DFT results

| compound | symmetry | case | theory | remark | result |
|---|---|---|---|---|---|
| orthorhombic Ga3NPSb | Imm2 | (100) facet, 5.5 Å film | PET-MAD-S 1.6 (machine-learned potential) | - | surface energy σ 0.63 J/m² |
| monoclinic V2MoTe6 | C2/m | ultrathin sheet, 1 layer | optB88-vdW | - | electronic density of states near the Fermi level (within about 0.2 eV) 0.390 states/eV per atom |
| monoclinic CaMnGe2O7 | C2 | neutral Ar interstitial (Ar_i), 33-atom cell | DD-PBE0 | doubtful: the cell, or its vacuum, may be too small for this result | theoretical widest DOS gap near the Fermi level E_F 3.070 eV; theoretical E_LUMO − E_HOMO 3.070 eV |
| hexagonal Zr5GaSn3 | P63/mcm | Ta-on-Zr substitution (Ta_Zr) (8-fold site), 1 in 20 | DFT (r2SCAN) | - | substitution energy E_sub 0.98 eV |